Simulation summary

half-Heusler AlLiSi by r²SCAN => K0 67 GPa